Simulation summary

With r²SCAN+rVV10, we obtain for TlInPaCl6 (P-31c, No. 163) an electrons per atom (filled shells, Tl 6s) of 2.0, a band centre from the valence band top (filled shells, Tl 6s) of -5.15 eV, an electrons per atom (filled shells, Tl 6p) of 0.6, an electrons per atom (filled shells, In 5s) of 2.0, a band centre from the valence band top (filled shells, In 5s) of -3.24 eV and an electrons per atom (filled shells, In 5p) of 0.7. With DFT-r2SCAN, we obtain for La2Ir4ZnGe3 (P-4m2, No. 115) an electrons per atom (filled shells, Zn 3d) of 9.9, a band centre from the Fermi level (filled shells, Zn 3d) of -7.44 eV, an electrons per atom (filled shells, Ge 4s) of 1.4, a band centre from the Fermi level (filled shells, Ge 4s) of -9.50 eV, an electrons per atom (filled shells, Ge 4p) of 2.8 and a band centre from the Fermi level (filled shells, Ge 4p) of -4.01 eV. With r²SCAN+rVV10, we obtain for Ag2In2SiSe6 (Cc, No. 9) an electrons per atom (filled shells, Ag 4d) of 9.9, a band centre from the valence band top (filled shells, Ag 4d) of -3.04 eV, an electrons per atom (filled shells, In 5s) of 1.0, a band centre from the valence band top (filled shells, In 5s) of -6.03 eV, an electrons per atom (filled shells, In 5p) of 1.6 and an electrons per atom (filled shells, Si 3p) of 2.3. With r²SCAN+U, we obtain for Li4Fe3Cr3Sn2O16 (P1, No. 1) an electrons per atom (filled shells, Sn 5p) of 0.9, a band centre from the valence band top (filled shells, Sn 5p) of -4.43 eV, an electrons per atom (filled shells, O 2p) of 5.1 and a band centre from the valence band top (filled shells, O 2p) of -3.08 eV. With r²SCAN+rVV10, we obtain for Cs2ZrBi2 (Ibam, No. 72) an electrons per atom (filled shells, Bi 6p) of 4.1 and a band centre from the valence band top (filled shells, Bi 6p) of -1.57 eV. With r²SCAN+U, we obtain for Ni(VO)2(PO4)2 (P21/c, No. 14) an electrons per atom (filled shells, O 2p) of 5.0 and a band centre from the valence band top (filled shells, O 2p) of -4.21 eV. With DFT-r2SCAN, we obtain for Sr2GaRuO6 (Fm-3m) an electrons per atom (filled shells, Ga 4s) of 0.4, a band centre from the valence band top (filled shells, Ga 4s) of -7.53 eV, an electrons per atom (filled shells, Ga 4p) of 0.7, a band centre from the valence band top (filled shells, Ga 4p) of -5.07 eV, an electrons per atom (filled shells, Ru 4d) of 5.6 and a band centre from the valence band top (filled shells, Ru 4d) of -4.53 eV. With r²SCAN+rVV10, we obtain for alpha-PbO (P4/nmm) an electrons per atom (filled shells, Pb 6s) of 1.7, a band centre from the valence band top (filled shells, Pb 6s) of -6.50 eV, an electrons per atom (filled shells, Pb 6p) of 1.2, a band centre from the valence band top (filled shells, Pb 6p) of -3.01 eV, an electrons per atom (filled shells, O 2p) of 4.9 and a band centre from the valence band top (filled shells, O 2p) of -2.84 eV. With DFT-r2SCAN, we obtain for Zr3Cu2Al7 (R-3m, No. 166) an electrons per atom (filled shells, Zr 4d) of 3.2, a band centre from the Fermi level (filled shells, Zr 4d) of -2.10 eV, an electrons per atom (filled shells, Cu 3d) of 9.7, a band centre from the Fermi level (filled shells, Cu 3d) of -4.44 eV, an electrons per atom (filled shells, Al 3p) of 2.4 and a band centre from the Fermi level (filled shells, Al 3p) of -4.11 eV. With DFT-r2SCAN, we obtain for Mg3PdZn (C2/m, No. 12) an electrons per atom (filled shells, Pd 4d) of 9.7, a band centre from the Fermi level (filled shells, Pd 4d) of -3.24 eV, an electrons per atom (filled shells, Zn 3d) of 10 and a band centre from the Fermi level (filled shells, Zn 3d) of -7.65 eV. With DFT-r2SCAN, we obtain for Ta5Mo4Co (P4/mmm) an electrons per atom (filled shells, Ta 5d) of 3.9, a band centre from the Fermi level (filled shells, Ta 5d) of -2.26 eV, an electrons per atom (filled shells, Mo 4d) of 5.3, a band centre from the Fermi level (filled shells, Mo 4d) of -2.10 eV, an electrons per atom (filled shells, Co 3d) of 7.7 and a band centre from the Fermi level (filled shells, Co 3d) of -2.63 eV. Calculations on Pd4Au3Bi (I4/mmm) with DFT-r2SCAN yield an electrons per atom (filled shells, Pd 4d) of 9.4, a band centre from the Fermi level (filled shells, Pd 4d) of -2.59 eV, an electrons per atom (filled shells, Au 5d) of 9.7, a band centre from the Fermi level (filled shells, Au 5d) of -4.14 eV, an electrons per atom (filled shells, Bi 6s) of 1.8 and a band centre from the Fermi level (filled shells, Bi 6s) of -11.40 eV. With DFT-r2SCAN, we obtain for YPd9Zn2 (P4/mmm) an electrons per atom (filled shells, Y 4d) of 2.0, a band centre from the Fermi level (filled shells, Y 4d) of -2.79 eV, an electrons per atom (filled shells, Pd 4d) of 9.4, a band centre from the Fermi level (filled shells, Pd 4d) of -2.56 eV, an electrons per atom (filled shells, Zn 3d) of 10 and a band centre from the Fermi level (filled shells, Zn 3d) of -6.90 eV. Calculations on K2Fe3(P2O7)2·2H2O (P21/c) with r²SCAN+U yield an electrons per atom (filled shells, K 3p) of 6.0, a band centre from the valence band top (filled shells, K 3p) of -13.29 eV, an electrons per atom (filled shells, Fe 3d) of 6.2, a band centre from the valence band top (filled shells, Fe 3d) of -3.38 eV, an electrons per atom (filled shells, H 1s) of 0.4 and a band centre from the valence band top (filled shells, H 1s) of -8.76 eV. With DFT-r2SCAN, we obtain for La2W2Si2C (C2/m, No. 12) an electrons per atom (filled shells, La 5d) of 2.2, an electrons per atom (filled shells, La 4f) of 0.2, a band centre from the Fermi level (filled shells, La 4f) of -1.98 eV, an electrons per atom (filled shells, W 5d) of 4.9, a band centre from the Fermi level (filled shells, W 5d) of -2.63 eV and an electrons per atom (filled shells, Si 3p) of 2.9. Calculations on Ba6Au3P (P21/c, No. 14) with DFT-r2SCAN yield an electrons per atom (filled shells, Ba 5p) of 6.0, a band centre from the Fermi level (filled shells, Ba 5p) of -14.33 eV, an electrons per atom (filled shells, Au 5d) of 9.9, a band centre from the Fermi level (filled shells, Au 5d) of -4.53 eV, an electrons per atom (filled shells, P 3p) of 5.0 and a band centre from the Fermi level (filled shells, P 3p) of -1.95 eV. With DFT-r2SCAN, we obtain for BaIrAl2 (Cmcm, No. 63) an electrons per atom (filled shells, Ba 5p) of 6.0, a band centre from the Fermi level (filled shells, Ba 5p) of -13.78 eV, an electrons per atom (filled shells, Ir 5d) of 8.4, a band centre from the Fermi level (filled shells, Ir 5d) of -2.70 eV, an electrons per atom (filled shells, Al 3p) of 2.4 and a band centre from the Fermi level (filled shells, Al 3p) of -2.98 eV. Calculations on TaRuS4 (Amm2, No. 38) with r²SCAN+rVV10 yield an electrons per atom (filled shells, Ru 4d) of 6.8, a band centre from the Fermi level (filled shells, Ru 4d) of -3.73 eV, an electrons per atom (filled shells, Ta 5d) of 3.8, an electrons per atom (filled shells, S 3p) of 4.3 and a band centre from the Fermi level (filled shells, S 3p) of -4.26 eV. With DFT-r2SCAN, we obtain for Cs3BiSb2O6 (P-3m1) an electrons per atom (filled shells, Cs 5p) of 5.9, a band centre from the valence band top (filled shells, Cs 5p) of -7.96 eV, an electrons per atom (filled shells, Bi 6s) of 1.8, a band centre from the valence band top (filled shells, Bi 6s) of -8.86 eV, an electrons per atom (filled shells, Bi 6p) of 1.3 and a band centre from the valence band top (filled shells, Bi 6p) of -4.71 eV. With DFT-r2SCAN, we obtain for MnPd3Ga (C2/c, No. 15) an electrons per atom (filled shells, Mn 3d) of 5.4, a band centre from the Fermi level (filled shells, Mn 3d) of -3.31 eV, an electrons per atom (filled shells, Pd 4d) of 9.4, a band centre from the Fermi level (filled shells, Pd 4d) of -3.18 eV, an electrons per atom (filled shells, Ga 4s) of 1.2 and a band centre from the Fermi level (filled shells, Ga 4s) of -7.13 eV. With DFT-r2SCAN, we obtain for Ru4IrGa5 (P4/mmm, No. 123) an electrons per atom (filled shells, Ru 4d) of 7.5, a band centre from the Fermi level (filled shells, Ru 4d) of -2.08 eV, an electrons per atom (filled shells, Ir 5d) of 8.1, a band centre from the Fermi level (filled shells, Ir 5d) of -3.00 eV, an electrons per atom (filled shells, Ga 4s) of 0.9 and a band centre from the Fermi level (filled shells, Ga 4s) of -7.65 eV. Calculations on K2Li2PuO4 (C2/m) with r²SCAN+U yield an electrons per atom (filled shells, O 2p) of 5.0 and a band centre from the valence band top (filled shells, O 2p) of -2.41 eV. Calculations on Pd6ZnIn3 (P21/m, No. 11) with DFT-r2SCAN yield an electrons per atom (filled shells, In 5p) of 2.1 and a band centre from the Fermi level (filled shells, In 5p) of -3.87 eV. With DFT-r2SCAN, we obtain for FePd12Ag3 (P4/mmm, No. 123) an electrons per atom (filled shells, Fe 3d) of 6.3, a band centre from the Fermi level (filled shells, Fe 3d) of -4.08 eV, an electrons per atom (filled shells, Pd 4d) of 9.3, a band centre from the Fermi level (filled shells, Pd 4d) of -2.45 eV, an electrons per atom (filled shells, Ag 4d) of 9.8 and a band centre from the Fermi level (filled shells, Ag 4d) of -4.30 eV. With r²SCAN+rVV10, we obtain for Cs4(SH)2Se (I4/mmm) an electrons per atom (filled shells, S 3p) of 5.0 and a band centre from the valence band top (filled shells, S 3p) of -1.96 eV. With DFT-r2SCAN, we obtain for CmZn3As3 (R-3, No. 148) an electrons per atom (filled shells, Cm 6d) of 2.1, an electrons per atom (filled shells, Cm 5f) of 7.2, a band centre from the valence band top (filled shells, Cm 5f) of -3.61 eV, an electrons per atom (filled shells, Zn 3d) of 10, a band centre from the valence band top (filled shells, Zn 3d) of -7.46 eV and an electrons per atom (filled shells, As 4s) of 1.7. Calculations on Sr3UO2(TeO3)4 (C2/c, No. 15) with DFT-r2SCAN yield an electrons per atom (filled shells, U 6d) of 1.7, a band centre from the valence band top (filled shells, U 6d) of -3.49 eV, an electrons per atom (filled shells, U 5f) of 2.5, a band centre from the valence band top (filled shells, U 5f) of -1.95 eV, an electrons per atom (filled shells, Te 5s) of 1.3 and a band centre from the valence band top (filled shells, Te 5s) of -7.72 eV. Calculations on Ba3PbCl4F4 (P4mm) with DFT-r2SCAN yield an electrons per atom (filled shells, Cl 3p) of 5.7, a band centre from the valence band top (filled shells, Cl 3p) of -0.87 eV, an electrons per atom (filled shells, F 2p) of 5.8 and a band centre from the valence band top (filled shells, F 2p) of -2.43 eV. With DFT-r2SCAN, we obtain for PtAu2 (P-3m1, No. 164) an electrons per atom (filled shells, Pt 5d) of 9.1, a band centre from the Fermi level (filled shells, Pt 5d) of -2.75 eV, an electrons per atom (filled shells, Au 5d) of 9.7 and a band centre from the Fermi level (filled shells, Au 5d) of -4.29 eV. Calculations on K2Al2O(OH)6 (Aea2, No. 41) with DFT-r2SCAN yield an electrons per atom (filled shells, K 3p) of 6.0, a band centre from the valence band top (filled shells, K 3p) of -10.90 eV, an electrons per atom (filled shells, Al 3p) of 0.7, a band centre from the valence band top (filled shells, Al 3p) of -2.89 eV, an electrons per atom (filled shells, O 2p) of 5.2 and a band centre from the valence band top (filled shells, O 2p) of -1.98 eV. With r²SCAN+rVV10, we obtain for ScPS4 (P21/c, No. 14) an electrons per atom (filled shells, Sc 3d) of 1.6, an electrons per atom (filled shells, P 3p) of 2.8, an electrons per atom (filled shells, S 3p) of 4.6 and a band centre from the valence band top (filled shells, S 3p) of -2.45 eV. Calculations on K2PdO2 (Immm, No. 71) with DFT-r2SCAN yield an electrons per atom (filled shells, K 3p) of 5.9, a band centre from the valence band top (filled shells, K 3p) of -13.99 eV, an electrons per atom (filled shells, Pd 4d) of 8.6, a band centre from the valence band top (filled shells, Pd 4d) of -2.46 eV, an electrons per atom (filled shells, O 2p) of 5.1 and a band centre from the valence band top (filled shells, O 2p) of -2.92 eV.